{"formula": "Al3Bi2SbO6", "sg": "C2/m", "xc": "DFT-r2SCAN", "volume [Å³/atom]": 13.4}
{"formula": "B7N6Sb", "sg": "R3m", "xc": "DFT-HSE06", "density of states within about 0.4 eV of the Fermi level [states/eV per atom]": 0.047}
{"formula": "RhIr7", "sg": "Fm-3m", "xc": "BEEF-vdW", "lowest optical phonon at the zone centre (negative if imaginary) [cm⁻¹]": 104.9}
{"formula": "Lu2Te3 (lutetium sesquitelluride)", "sg": "P2_1/m", "xc": "DFT-r2SCAN", "volume [Å³/atom]": 33.8}